| formula | symmetry | functional | result |
|---|---|---|---|
| Mg3LaY2Ir3 | Amm2 | PET-OMat-S (machine-learned potential) | G_H 38.56 GPa; aggregate Young's modulus Y (VRH) 100.8 GPa; Poisson's ratio (Hill) 0.307; polycrystalline longitudinal sound velocity 4.074 km/s; v_t (polycrystal) 2.149 km/s; Debye temperature from elastic constants 257.8 K |
| As3K4PSi2 | Cm | MACE-MPA-0+D3(BJ) (machine-learned potential) | G_H 9.98 GPa; aggregate Young's modulus Y (VRH) 27.18 GPa; frequency of the highest optical mode at Γ in the computed cell 420.5 cm-1; mixing energy relative to K2SiP2 and K2SiAs2 in the Ibam structure 2.671 meV per atom; Poisson's ratio (Hill) 0.362; polycrystalline longitudinal sound velocity 4.074 km/s |
| Ag2Co3CuNi6Sn4 | Cm | PET-OMat-S (machine-learned potential) | G_H 42.24 GPa; aggregate Young's modulus Y (VRH) 114.9 GPa; frequency of the highest optical mode at Γ in the computed cell 231.8 cm-1; mixing energy relative to Ni3AgCu2Sn2 and Ni3AgCo2Sn2 in the Pm structure 9.430 meV per atom; Poisson's ratio (Hill) 0.360; polycrystalline longitudinal sound velocity 4.502 km/s |
| Ag4Cu4PtRu5 | P-1 | SevenNet-l3i5 (machine-learned potential) | G_H 38.64 GPa; aggregate Young's modulus Y (VRH) 106.7 GPa; frequency of the highest optical mode at Γ in the computed cell 218.9 cm-1; mixing energy relative to Pt3Ag2Cu2 and Ru3Ag2Cu2 in the C2/m structure 8.141 meV per atom; Poisson's ratio (Hill) 0.381; polycrystalline longitudinal sound velocity 4.266 km/s |